Task: estimate the r2SCAN ΔSCF result for an O atom (of a hydroxyl; neighbours Ga at 1.96 Å (which has 5 O), Zn at 2.12 Å (4 O), In at 2.40 Å (5 O); H at 0.996 Å; 1.0 Å from the defect) at interstitial H (charge +1; as a hydroxyl; nearest metals Ga at 2.5 Å, Zn at 2.6 Å, Zn at 2.7 Å, In at 2.7 Å and Zn at 3.1 Å) in amorphous InGaZnO4 (remark: a learned potential made the glass; without the cell's charged background, about 0.2 eV higher per unit of positive charge).
Answer: oxygen 1s core-level binding energy minus its mean value in the film without defects 1.44 eV